Formula  Symmetry  Functional  Result
ThPd5  P6/mmm  r2SCAN meta-GGA  magnetic moment 0.00 μB/atom
ordered Mg0.75Cd0.25O  Pmmm  r2SCAN meta-GGA  calculated band gap 2.57 eV
CuAlTa4Te4  P422  r²SCAN+rVV10  magnetic moment 0.00 μB/atom
Gd(OH)Se  P2_1/m  r2SCAN meta-GGA  density 6.05 g/cm³; energy above competing phases -40 meV/atom; cohesive energy 5.08 eV/atom